Simulation summary

| Crystal | Symmetry | System | Method | Result |
|---|---|---|---|---|
| K2SnO3 | Pnma | - | r2SCAN | centre of the most intense infrared absorption band 454 cm-1; IR intensity of the most intense mode 695 km/mol; sum of IR intensities 2392 km/mol; highest polar longitudinal optical phonon frequency 713 cm-1 |
| α-Cu3V2O8 | P-1 | at 300 K | r2SCAN | median group velocity vg of the heat carriers in the most thermally resistive direction 1.1 km s⁻¹; median heat-carrier lifetime in the least thermally conductive direction 3.5 ps |